First-principles data

Compound & System & Functional & Remark & Number of broken back bonds in the cell \\
\hline
hydroxylated anatase TiO2(001), with 4.7 terminal OH per nm², after replacing 0.8 OH per nm² by Cl & 1.28 nm² cell & r2SCAN+rVV10 & a rebuilt layer, which a real surface needn't reach & 1 \\
monolayer Cl-terminated Si(111) (one Cl per top Si atom) after uptake of a further 3.5 Cl atoms per nm² & lateral cell area of 1.15 nm² & r2SCAN+rVV10 & a rebuilt layer, which a real surface needn't reach & 3 \\
ML-MoS2 with a substitutional Cl density of 5.7 nm⁻² on S sites & lateral cell area of 1.40 nm² & r2SCAN+rVV10 & a rebuilt layer, which a real surface needn't reach & 8 \\
hydroxylated monoclinic HfO2(001), with 7.6 bridging OH per nm², after replacing 5.7 OH per nm² by F & lateral cell area of 1.05 nm² & r2SCAN+rVV10 & - & 0.0 \\